Simulation summary

Sc3Co2Al4 (space group P-6), Ga substituting for Al (8-fold site), 1 in 12 by PBEsol+DMFT -> largest persistent d-electron local moment in the paramagnet 0.397 μ_B, maximum instantaneous local moment of a d shell 1.434 μ_B
Ru₃Co₄Ge₂Si₂ (space group P3m1), Pt_Ru center (7-fold site), on 1 of 9 sublattice sites by PBEsol+DMFT -> largest persistent d-electron local moment in the paramagnet 1.065 μ_B, maximum instantaneous local moment of a d shell 1.700 μ_B
CoV₂S₄ (space group C2/m) by PBEsol+DMFT -> largest persistent d-electron local moment in the paramagnet 0.356 μ_B, maximum instantaneous local moment of a d shell 1.850 μ_B, quasiparticle mass renormalisation 1.467
RuNi8 (space group I4/mmm), neutral Ni vacancy (next to 10 Ni and 2 Ru), 27-atom cell by PBEsol+DMFT -> largest persistent d-electron local moment in the paramagnet 0.563 μ_B, maximum instantaneous local moment of a d shell 1.629 μ_B